{"compound": "monoclinic Mn₃In₂TeO₁₂", "space_group": "C2", "method": "r2SCAN", "ρ_calc [g/cm³]": 6.07, "E_compound − E_competing phases [meV atom⁻¹]": 6, "atomisation energy per atom [eV/atom]": 4.61}
{"compound": "hexagonal Y₂PtAs₂", "space_group": "P6₃/mmc", "method": "r2SCAN", "ρ_calc [g/cm³]": 7.80, "E_compound − E_competing phases [meV atom⁻¹]": 34, "atomisation energy per atom [eV/atom]": 5.45, "DOS at the Fermi level [per eV per atom]": 0.19}
{"compound": "orthorhombic AgMnTe₂", "space_group": "Pna2₁", "method": "r2SCAN", "formation enthalpy [eV/atom]": -0.26}
{"compound": "KAg4F4", "space_group": "Cmmm", "method": "r2SCAN", "volume per atom [Å³ per atom]": 15.8}
{"compound": "hexagonal MnNi₆Ge₆", "space_group": "P6/mmm", "method": "r2SCAN", "volume per atom [Å³ per atom]": 13.0}
{"compound": "tetragonal RbCd₄P₃", "space_group": "P4/mmm", "method": "r²SCAN+rVV10", "ρ_calc [g/cm³]": 5.24, "E_compound − E_competing phases [meV atom⁻¹]": 24, "atomisation energy per atom [eV/atom]": 2.36}
{"compound": "tetragonal gadolinium arsenate (GdAsO₄)", "space_group": "I4₁/amd", "method": "r2SCAN", "calculated smallest direct gap [eV]": 4.78}
{"compound": "orthorhombic YThW₂N₆", "space_group": "Imm2", "method": "r2SCAN", "bulk elastic modulus [GPa]": 271}
{"compound": "monoclinic Cs₂NaP₇", "space_group": "Cm", "method": "r2SCAN", "total magnetic moment per atom [μB/atom]": 0.00}
{"compound": "BaCa3Se4", "space_group": "Pm-3m", "method": "r2SCAN", "total magnetic moment per atom [μB/atom]": 0.00}
{"compound": "rhombohedral TaBe₄C₃", "space_group": "R3̄m", "method": "r²SCAN+rVV10", "formation enthalpy [eV/atom]": -0.36}
{"compound": "tetragonal rubidium tetrafluoroferrate(III) (RbFeF₄)", "space_group": "I4̄2m", "method": "r²SCAN+U", "remark": "the magnetic order is undecided", "highest magnetic moment on any atom [Bohr magnetons]": 3.86, "saturation magnetization [T]": 0.48, "energy by which FM order is favored over the best competing order [meV per magnetic atom]": 0.0}
{"compound": "orthorhombic ScIrIn", "space_group": "Pnma", "system": "without spin polarization", "method": "r2SCAN", "bulk elastic modulus [GPa]": 114}
{"compound": "CsHSO3", "space_group": "R3m", "method": "PBE", "formation enthalpy [eV/atom]": -1.41}
{"compound": "monoclinic Sc₂RuSi₂", "space_group": "C2/m", "method": "PBE", "ρ_calc [g/cm³]": 4.75, "E_compound − E_competing phases [meV atom⁻¹]": 8, "atomisation energy per atom [eV/atom]": 5.70, "DOS at the Fermi level [per eV per atom]": 0.65}
{"compound": "orthorhombic vanadium phosphorus trisulfide (VPS₃)", "space_group": "Cmc2₁", "system": "transition: Néel", "method": "r²SCAN fit to orders, mean field", "molecular-field Néel point (fit to ordered spin states) [K]": 1029}
{"compound": "rhombohedral GdZrN₂", "space_group": "R3̄m", "method": "r2SCAN", "formation enthalpy [eV/atom]": -1.90}
{"compound": "half-Heusler ScPdBi", "method": "HSE06", "calculated bandgap [eV]": 0.35}
{"compound": "monoclinic LiMoAs₂O₇", "space_group": "C2", "method": "r2SCAN", "formation enthalpy [eV/atom]": -1.59}
{"compound": "orthorhombic UTaO₅", "space_group": "P222₁", "method": "r²SCAN+rVV10", "average discharge voltage to a 0.05 V cutoff vs. Li metal [V]": 0.66, "gravimetric Li capacity (0.05 V lower cut-off) [mAh/g]": 537, "ΔV/V (Li half-cell, discharged to 0.05 V) [%]": 60}
{"compound": "KLi6SbO6", "space_group": "R-3m", "method": "PBE", "formation enthalpy [eV/atom]": -1.84}
{"compound": "MgPdHg2Bi2", "space_group": "F222", "method": "PBE", "total magnetic moment per atom [μB/atom]": 0.00}
{"compound": "monoclinic strontium bromide iodide (SrIBr)", "space_group": "P2₁/c", "method": "r²SCAN+rVV10", "ρ_calc [g/cm³]": 4.52, "E_compound − E_competing phases [meV atom⁻¹]": 22, "atomisation energy per atom [eV/atom]": 3.82}
{"compound": "trigonal CsCr₃O₈", "space_group": "P3̄m1", "method": "PBE+U", "total magnetic moment per atom [μB/atom]": 0.00}
{"compound": "hexagonal Co₃Si", "space_group": "P6₃/mmc", "system": "double counting: fixed, kelvin: 600", "method": "PBEsol+DMFT at 600 K with a fixed double counting, paramagnetic", "PM-state E_gap (DMFT) [eV]": 0.0, "effective mass enhancement from dynamical mean-field theory": 1.7, "DMFT Sommerfeld coefficient per mole of formula units [mJ/(mol K²)]": 22.9, "maximum persistent local moment μ_loc (one Cartesian component, paramagnetic DMFT) [Bohr magnetons]": 0.4, "largest equal-time local moment ⟨m_z²⟩^(1/2) from dynamical mean-field theory (DMFT) [Bohr magnetons]": 1.47, "measured": "Co3Si (phase not stated): band gap = 0 eV (metallic, no gap)"}
{"compound": "HfPdAl", "space_group": "P63/mmc", "method": "r2SCAN", "formation enthalpy [eV/atom]": -0.69}
{"compound": "trigonal Sr₃BiO₃Br₃", "space_group": "P31m", "method": "HSEsol", "total magnetic moment per atom [μB/atom]": 0.00}
{"compound": "orthorhombic WOsSi", "space_group": "Pnma", "method": "r2SCAN", "volume per atom [Å³ per atom]": 14.1}
{"compound": "rhombohedral Ca₇Fe₂O₁₀", "space_group": "R3̄m", "method": "r²SCAN+U", "formation enthalpy [eV/atom]": -2.86}
{"compound": "chalcopyrite LiInTe2", "space_group": "I-42d", "method": "HSEsol", "total magnetic moment per atom [μB/atom]": 0.00}
{"compound": "K2MgNiF6", "space_group": "P4/mmm", "method": "r²SCAN+U", "formation enthalpy [eV/atom]": -3.13}
{"compound": "tetragonal Rb₂VCl₄F", "space_group": "P4/mmm", "method": "r²SCAN+U", "calculated smallest direct gap [eV]": 1.69}